{"compound": "Ti₃O₂(10-14) surface", "space_group": "R-3c, #167", "method": "r²SCAN", "workfunction [eV]": 2.98}
{"compound": "CdAlSbTe", "space_group": "R3m, #160", "system": "temperature: 600, bands: hse06, doping: 19", "method": "r2SCAN's bands fitted to HSE06's (with spin-orbit coupling)", "band gap (+) or band overlap (−) of the band structure used, in HSE06 with SOC [eV]": 1.52}
{"compound": "Zn2P2S6", "space_group": "C2/m", "method": "r2SCAN+rVV10", "crystallographic density D_x [g/cm³]": 3.23, "E_hull (compound itself excluded from the hull) [meV/atom]": -3, "cohesion energy [eV/atom]": 3.42, "experiment": "density = 3.18 g/cm³ (monoclinic)"}
{"compound": "Mg2CdSe3", "space_group": "Cmc21", "system": "temperature: 900, bands: hse06, carriers: holes, doping: 19", "method": "AMSET without the carriers' screening of phonons (r2SCAN's bands fitted to HSE06's, with spin-orbit coupling)", "AMSET-predicted Seebeck coefficient α at n_h = 10¹⁹ cm⁻³ and T = 900 K [μV/K]": 512, "maximum p-type power factor at 900 K from AMSET [μW/(cm K²)]": 5.4, "doping-optimised p-type AMSET power factor along the most favourable axis at 900 K [μW/(cm K²)]": 6.6, "AMSET peak σS² along the most favorable axis divided by σS² along the least favorable axis at equal p-type doping and 900 K": 1.5, "p-type zT_max at 900 K for an assumed κ_lat": 0.40}
{"compound": "LiMgBN₂", "space_group": "I-4m2, #119", "method": "HSE", "theoretical band-gap energy [eV]": 3.82}
{"compound": "CaHfPt2", "space_group": "Fm-3m", "method": "r²SCAN", "cell volume per atom [Å3/atom]": 18.9}
{"compound": "V₃PN", "space_group": "Cmcm, #63", "system": "compare: mixture", "method": "PBEsol against the same mixture relaxed again", "PBEsol decomposition energy ΔE_decomp (compound minus competing-phase mixture) [meV/atom]": 3}
{"compound": "Cd₂GeS₄(101) surface", "space_group": "I-42m, #121", "method": "r²SCAN", "IP [eV]": 6.60}
{"compound": "NdAlGe", "space_group": "I4₁md, #109", "method": "Boltzmann equation in the hybrid HSE06", "mean relative phonon linewidth at 300 K (HSE06) [%]": 0.7}
{"compound": "Sc₂InO", "space_group": "Cmcm, #63", "method": "Boltzmann equation in r2SCAN", "ratio of coherence conductivity κ_c to total lattice thermal conductivity κ_L at 300 K (BTE with the r2SCAN functional) [%]": 1.25, "mean phonon Γ/ω at 300 K (r2SCAN BTE) [%]": 0.97}
{"compound": "TaVB3", "space_group": "Cmcm", "method": "r²SCAN", "crystallographic density D_x [g/cm³]": 9.64, "E_hull (compound itself excluded from the hull) [meV/atom]": 19, "cohesion energy [eV/atom]": 7.05, "DOS at the Fermi level [per eV per atom]": 0.35}
{"compound": "CaLa₂Cu₆", "space_group": "P6/mmm, #191", "method": "anisotropic Eliashberg theory in r2SCAN", "anisotropic Eliashberg T_c (r2SCAN, with any spin-orbit correction) [K]": 0.5}